Calculated properties

LAK on r2SCAN geometries gives an O atom (bonded to 3 In and 1 Ga; 4.00 Å from the defect) at interstitial H (charge -1; as a hydroxyl; nearest metals Ga at 2.5 Å, In at 2.6 Å, In at 2.7 Å, Zn at 2.8 Å and In at 2.8 Å) in amorphous In-Ga-Zn oxide (In:Ga:Zn = 3:1:1) (remark: such values missed their lab check; a learned potential made the glass; it may ionize in a larger cell; metals trap two of the electrons, and in HSE06 such forms are almost never as stable as charge +1) a NQCC C_Q for ¹⁷O of 2.39 MHz.
r2SCAN meta-GGA gives an O atom (bonded to 1 In, 1 Ga and 2 Zn; 3.14 Å from the defect) at an O vacancy with one H 2.7 Å away (charge -1; as H on metal; the missing O was bonded to 2 In and 1 Zn; the metals nearest to the vacant site are Zn at 1.7 Å, In at 1.7 Å, In at 2.3 Å, Zn at 3.2 Å and In at 3.3 Å) in low-density amorphous InGaZnO4 (5.53 g/cm³) (remark: such values missed their lab check; a learned potential made the glass; metals trap two of the electrons, and in HSE06 such forms are almost never as stable as charge +1; the sign means little, as η is near 1) a NQCC C_Q for ¹⁷O of 4.16 MHz and a η (EFG) of 0.91.
HSE06 on r2SCAN geometries gives an O atom (bonded to 2 In and 1 Ga; 3.52 Å from the defect) at an O vacancy holding one H (charge +1; as H on metal; the missing O was bonded to 3 In and 1 Ga; nearest metals In at 2.2 Å, In at 2.2 Å, In at 2.2 Å, Ga at 2.3 Å and Ga at 4.0 Å) in amorphous In-Ga oxide (In:Ga = 2:1) (remark: such values missed their lab check; a learned potential made the glass) a NQCC C_Q for ¹⁷O of 5.31 MHz.
LAK on r2SCAN geometries gives an O atom (bonded to 2 Ga and 1 Zn; 3.50 Å from the defect) at interstitial H (charge -1; as H on metal; nearest metals Zn at 1.7 Å, Ga at 1.7 Å, Zn at 2.5 Å, Ga at 2.9 Å and Ga at 3.1 Å) in a-Ga-Zn-O (cation ratio Ga:Zn = 5:1) (remark: such values missed their lab check; a learned potential made the glass; usually not the lowest form at this charge) a NQCC C_Q for ¹⁷O of -5.06 MHz.
LAK on r2SCAN geometries predicts that an O atom (bonded to 2 Ga and 2 Zn; 2.93 Å from the defect) at an O vacancy holding two H (charge 0; as two H on metals; the missing O was bonded to 2 Ga and 1 Zn; nearest metals Zn at 1.7 Å, Ga at 2.3 Å, Ga at 2.3 Å, Zn at 3.4 Å and Ga at 3.4 Å) in a-Ga-Zn-O (cation ratio Ga:Zn = 1:2) (remark: such values missed their lab check; a learned potential made the glass) has a NQCC C_Q for ¹⁷O of -1.38 MHz.
HSE06 on r2SCAN geometries gives an O atom (bonded to 2 In and 1 Zn; 3.59 Å from the defect) at an O vacancy holding one H (charge +1; as H on metal; the missing O was bonded to 1 In and 2 Zn; nearest metals Zn at 1.8 Å, In at 2.1 Å, Zn at 2.4 Å, Zn at 3.4 Å and Zn at 3.5 Å) in a-In-Zn-O (cation ratio In:Zn = 1:1) (remark: such values missed their lab check; a learned potential made the glass; the structure isn't a minimum in HSE06) a NQCC C_Q for ¹⁷O of 4.03 MHz.
LAK on r2SCAN geometries gives an O atom (neighbours Ga at 1.91 Å (which has 4 O), Ga at 2.02 Å (5 O), Zn at 2.24 Å (4 O), In at 2.26 Å (6 O); 2.18 Å from the defect) at an O vacancy holding one H (charge +1; as H on metal; the missing O was bonded to 2 Ga and 2 Zn; nearest metals Zn at 1.7 Å, Ga at 1.9 Å, Ga at 2.3 Å, Zn at 2.4 Å and Ga at 3.4 Å) in amorphous In-Ga-Zn oxide (In:Ga:Zn = 1:3:2) (remark: such values missed their lab check; a learned potential made the glass) a NQCC C_Q for ¹⁷O of 4.72 MHz and a η (EFG) of 0.66.
HSE06 on r2SCAN geometries predicts that an O atom (bonded to 2 Ga and 1 Zn; 3.41 Å from the defect) at an O vacancy (charge +2; the missing O was bonded to 4 Zn; nearest metals Zn at 1.8 Å, Zn at 2.1 Å, Zn at 2.4 Å, Zn at 2.5 Å and Ga at 3.0 Å) in a-Ga-Zn-O (cation ratio Ga:Zn = 1:1) (remark: such values missed their lab check; a learned potential made the glass) has a NQCC C_Q for ¹⁷O of 5.51 MHz.
LAK on r2SCAN geometries gives an O atom (bonded to 2 In and 1 Zn; 3.33 Å from the defect) at an O vacancy (charge +2; the missing O was bonded to 2 In and 2 Zn; nearest metals Zn at 2.0 Å, In at 2.2 Å, Zn at 2.3 Å, In at 2.4 Å and In at 3.6 Å) in amorphous In-Zn oxide (In:Zn = 2:1) (remark: such values missed their lab check; a learned potential made the glass; includes a lasting rearrangement of the glass) a NQCC C_Q for ¹⁷O of 4.11 MHz.
r2SCAN meta-GGA predicts that an O atom (bonded to 1 In and 2 Ga; 2.68 Å from the defect) at an O vacancy (charge 0; the missing O was bonded to 1 In and 2 Ga; nearest metals Ga at 1.8 Å, In at 1.8 Å, Ga at 2.6 Å, Ga at 3.3 Å and Ga at 3.3 Å) in a-In–Ga–Zn–O with cation ratio In:Ga:Zn = 1:4:1 (remark: such values missed their lab check; a learned potential made the glass) has a NQCC C_Q for ¹⁷O of -4.47 MHz and a η (EFG) of 0.70.
HSE06 on r2SCAN geometries gives an O atom (bonded to 1 Ga and 3 Zn; 3.29 Å from the defect) at an O vacancy (charge +2; the missing O was bonded to 1 Ga and 2 Zn; nearest metals Zn at 2.0 Å, Zn at 2.7 Å, Ga at 2.7 Å, Zn at 2.8 Å and Zn at 3.0 Å) in amorphous Ga-Zn oxide (Ga:Zn = 1:5) (remark: such values missed their lab check; a learned potential made the glass; includes a lasting rearrangement of the glass; the sign means little, as η is near 1) a NQCC C_Q for ¹⁷O of 2.28 MHz.
LAK on r2SCAN geometries gives an O atom (bonded to 2 In, 1 Ga and 1 Zn; 2.88 Å from the defect) at an O vacancy holding one H (charge -1; as H on metal; the missing O was bonded to 2 In and 2 Zn; nearest metals Zn at 1.8 Å, Zn at 1.9 Å, In at 2.4 Å, In at 3.1 Å and Zn at 3.5 Å) in a-In–Ga–Zn–O with cation ratio In:Ga:Zn = 2:1:3 (remark: such values missed their lab check; a learned potential made the glass; the structure isn't a minimum in HSE06; it may ionize in a larger cell; metals trap two of the electrons, and in HSE06 such forms are almost never as stable as charge +1) a NQCC C_Q for ¹⁷O of 2.12 MHz.
r2SCAN meta-GGA gives an O atom (bonded to 3 Ga; 2.06 Å from the defect) at an O vacancy (charge +2; the missing O was bonded to 3 Ga; nearest metals Ga at 1.6 Å, Ga at 2.5 Å, Ga at 2.7 Å, Ga at 3.2 Å and Ga at 3.3 Å) in amorphous Ga2O3 (a-Ga2O3) (remark: such values missed their lab check; a learned potential made the glass) a NQCC C_Q for ¹⁷O of 5.89 MHz and a η (EFG) of 0.18.
HSE06 on r2SCAN geometries gives an O atom (bonded to 1 In and 2 Ga; 2.78 Å from the defect) at an O vacancy holding one H (charge +1; as H on metal; the missing O was bonded to 1 In and 2 Ga; nearest metals Ga at 1.8 Å, In at 2.3 Å, Ga at 3.0 Å, Ga at 3.6 Å and Ga at 3.7 Å) in a-In-Ga-O (cation ratio In:Ga = 1:5) (remark: such values missed their lab check; a learned potential made the glass; includes a lasting rearrangement of the glass) a NQCC C_Q for ¹⁷O of 5.72 MHz.
LAK on r2SCAN geometries gives an O atom (bonded to 3 Ga; to 2 Ga and 2 Zn without the defect; 1.74 Å from the defect) at an O vacancy (charge +2; the missing O was bonded to 3 Ga; nearest metals Ga at 2.0 Å, Ga at 2.5 Å, Ga at 3.1 Å, Ga at 3.5 Å and Ga at 3.5 Å) in a-Ga-Zn-O (cation ratio Ga:Zn = 2:1) (remark: such values missed their lab check; a learned potential made the glass) a NQCC C_Q for ¹⁷O of 4.86 MHz.
r2SCAN meta-GGA predicts that an O atom (bonded to 2 In and 2 Zn; 3.87 Å from the defect) at an O vacancy (charge 0; the missing O was bonded to 1 In and 3 Zn; nearest metals Zn at 1.8 Å, Zn at 1.9 Å, In at 2.2 Å, Zn at 2.8 Å and Zn at 3.4 Å) in a-In-Zn-O (cation ratio In:Zn = 1:3) (remark: such values missed their lab check; a learned potential made the glass) has a NQCC C_Q for ¹⁷O of 1.41 MHz and a η (EFG) of 0.19.
r2SCAN meta-GGA gives an O atom (bonded to 2 In and 2 Zn; 3.21 Å from the defect) at interstitial H (charge +1; as a hydroxyl; nearest metals Zn at 2.5 Å, Zn at 2.5 Å, Zn at 2.5 Å, Zn at 2.6 Å and Zn at 2.8 Å) in a-In–Ga–Zn–O with cation ratio In:Ga:Zn = 5:1:6 (remark: such values missed their lab check; a learned potential made the glass; includes a lasting rearrangement of the glass; the sign means little, as η is near 1) a NQCC C_Q for ¹⁷O of 1.41 MHz and a η (EFG) of 0.96.
HSE06 on r2SCAN geometries predicts that an O atom (bonded to 2 In and 1 Ga at 1.89 to 2.15 Å) in amorphous In-Ga-Zn oxide (In:Ga:Zn = 3:2:1) (defect-free, quenched sample 8) (remark: such values missed their lab check; a learned potential made the glass) has a NQCC C_Q for ¹⁷O of 4.63 MHz.
HSE06 on r2SCAN geometries predicts that an O atom (bonded to 4 In; 3.77 Å from the defect) at interstitial H (charge +1; as a hydroxyl; nearest metals Ga at 2.4 Å, In at 2.8 Å, Ga at 2.8 Å, In at 3.0 Å and Ga at 3.1 Å) in a-In-Ga-O (cation ratio In:Ga = 1:2) (remark: such values missed their lab check; a learned potential made the glass) has a NQCC C_Q for ¹⁷O of 4.64 MHz.
HSE06 on r2SCAN geometries gives an O atom (bonded to 3 In and 1 Zn; 3.17 Å from the defect) at an O vacancy (charge 0; the missing O was bonded to 2 In and 2 Zn; nearest metals In at 1.5 Å, Zn at 1.9 Å, Zn at 2.4 Å, In at 2.5 Å and Zn at 2.9 Å) in a-In-Zn-O (cation ratio In:Zn = 1:2) (remark: such values missed their lab check; a learned potential made the glass; includes a lasting rearrangement of the glass) a NQCC C_Q for ¹⁷O of -3.80 MHz.
LAK on r2SCAN geometries gives an O atom (bonded to 1 In and 3 Zn; 3.47 Å from the defect) at an O vacancy holding one H (charge +1; as H on metal; the missing O was bonded to 1 Ga and 3 Zn; nearest metals Zn at 1.7 Å, Zn at 2.1 Å, Ga at 2.7 Å, Zn at 2.7 Å and Ga at 3.5 Å) in a-In–Ga–Zn–O with cation ratio In:Ga:Zn = 1:3:6 (remark: such values missed their lab check; a learned potential made the glass) a NQCC C_Q for ¹⁷O of -0.78 MHz.
r2SCAN meta-GGA predicts that an O atom (bonded to 1 In, 1 Ga and 1 Zn; 3.01 Å from the defect) at an O vacancy with one H 3.9 Å away (charge -1; as H on metal; the missing O was bonded to 1 In, 2 Ga and 1 Zn; the metals nearest to the vacant site are Zn at 1.5 Å, Ga at 1.8 Å, Ga at 2.1 Å, Zn at 2.6 Å and In at 3.6 Å) in a-In–Ga–Zn–O with cation ratio In:Ga:Zn = 2:3:1 (remark: such values missed their lab check; a learned potential made the glass; metals trap two of the electrons, and in HSE06 such forms are almost never as stable as charge +1; the sign means little, as η is near 1) has a NQCC C_Q for ¹⁷O of 4.43 MHz and a η (EFG) of 0.91.
HSE06 on r2SCAN geometries gives an O atom (bonded to 3 In and 1 Ga; 3.93 Å from the defect) at an O vacancy holding one H (charge +1; as H on metal; the missing O was bonded to 3 In and 1 Ga; nearest metals In at 2.0 Å, In at 2.1 Å, Ga at 2.1 Å, In at 2.7 Å and Ga at 3.7 Å) in a-In-Ga-O (cation ratio In:Ga = 3:1) (remark: such values missed their lab check; a learned potential made the glass) a NQCC C_Q for ¹⁷O of -2.39 MHz.
HSE06 on r2SCAN geometries predicts that an O atom (bonded to 3 In and 1 Zn; 3.82 Å from the defect) at an O vacancy (charge 0; the missing O was bonded to 1 In and 2 Ga; nearest metals Ga at 1.1 Å, Ga at 1.7 Å, In at 2.6 Å, In at 3.0 Å and Zn at 3.3 Å) in a-In–Ga–Zn–O with cation ratio In:Ga:Zn = 2:1:1 (remark: such values missed their lab check; a learned potential made the glass; the sign means little, as η is near 1) has a NQCC C_Q for ¹⁷O of -2.52 MHz.
HSE06 on r2SCAN geometries predicts that an O atom (bonded to 4 Zn at 1.89 to 1.98 Å) in a-In-Zn-O (cation ratio In:Zn = 1:5) (quenched structure 3, no defects) (remark: such values missed their lab check; a learned potential made the glass) has a NQCC C_Q for ¹⁷O of -1.30 MHz.
r2SCAN meta-GGA gives an O atom (bonded to 2 In and 2 Ga; 3.17 Å from the defect) at an O vacancy with one H 3.2 Å away (charge -1; as H on metal; the missing O was bonded to 3 In and 1 Ga; the metals nearest to the vacant site are Ga at 1.7 Å, In at 1.8 Å, In at 2.5 Å, Ga at 3.6 Å and Ga at 3.7 Å) in a-In-Ga-O (cation ratio In:Ga = 1:1) (remark: such values missed their lab check; a learned potential made the glass; metals trap two of the electrons, and in HSE06 such forms are almost never as stable as charge +1) a NQCC C_Q for ¹⁷O of 2.27 MHz and a η (EFG) of 0.34.
LAK on r2SCAN geometries predicts that an O atom (bonded to 3 In and 1 Ga; 3.56 Å from the defect) at interstitial H (charge +1; as a hydroxyl; nearest metals In at 2.5 Å, In at 2.5 Å, In at 2.8 Å, In at 3.0 Å and In at 3.3 Å) in amorphous In-Ga-Zn oxide (In:Ga:Zn = 4:1:1) (remark: such values missed their lab check; a learned potential made the glass) has a NQCC C_Q for ¹⁷O of -2.71 MHz.
r2SCAN meta-GGA gives an O atom (bonded to 2 In and 1 Ga; 3.43 Å from the defect) at an O vacancy holding one H (charge -1; as H on metal; the missing O was bonded to 1 In and 3 Zn; nearest metals Zn at 1.7 Å, Zn at 1.9 Å, In at 2.0 Å, Zn at 2.1 Å and Zn at 3.3 Å) in a-In–Ga–Zn–O with cation ratio In:Ga:Zn = 3:1:2 (remark: such values missed their lab check; a learned potential made the glass; it may ionize in a larger cell; metals trap two of the electrons, and in HSE06 such forms are almost never as stable as charge +1) a NQCC C_Q for ¹⁷O of 4.59 MHz and a η (EFG) of 0.31.
LAK on r2SCAN geometries gives an O atom (bonded to 1 In, 1 Ga and 2 Zn; 2.69 Å from the defect) at an O vacancy holding one H (charge +1; as H on metal; the missing O was bonded to 2 In and 2 Zn; nearest metals Zn at 1.8 Å, In at 2.2 Å, In at 2.2 Å, Zn at 2.9 Å and Zn at 3.5 Å) in a-In–Ga–Zn–O with cation ratio In:Ga:Zn = 5:1:3 (remark: such values missed their lab check; a learned potential made the glass) a NQCC C_Q for ¹⁷O of 1.84 MHz.
r2SCAN meta-GGA gives an O atom (bonded to 4 In; 3.15 Å from the defect) (the higher in coupling of 2 such) at an O vacancy (charge 0; the missing O was bonded to 3 In and 1 Zn; nearest metals In at 2.1 Å, Zn at 2.1 Å, In at 2.1 Å, In at 2.4 Å and In at 3.8 Å) in a-In-Zn-O (cation ratio In:Zn = 5:1) (remark: such values missed their lab check; a learned potential made the glass; it may ionize in a larger cell) a NQCC C_Q for ¹⁷O of 1.67 MHz and a η (EFG) of 0.37.
HSE06 on r2SCAN geometries gives an O atom (bonded to 4 In at 2.11 to 2.18 Å) in amorphous In-Ga-Zn oxide (In:Ga:Zn = 10:1:1) (defect-free, quenched sample 6) (remark: such values missed their lab check; a learned potential made the glass) a NQCC C_Q for ¹⁷O of 2.08 MHz.
r2SCAN meta-GGA gives an O atom (bonded to 2 In and 1 Zn; to 2 In and 2 Ga without the defect; 1.90 Å from the defect) at an O vacancy (charge +2; the missing O was bonded to 1 In and 2 Zn; nearest metals Zn at 2.0 Å, In at 2.0 Å, Zn at 2.1 Å, Ga at 3.5 Å and In at 3.7 Å) in a-In–Ga–Zn–O with cation ratio In:Ga:Zn = 1:2:1 (remark: such values missed their lab check; a learned potential made the glass; includes a lasting rearrangement of the glass) a NQCC C_Q for ¹⁷O of 5.69 MHz and a η (EFG) of 0.57.